Simulation summary

Q: What does r²SCAN give for tetragonal HgBi2O6 (space group P42/mnm)?
A: The bulk elastic modulus is 140 GPa.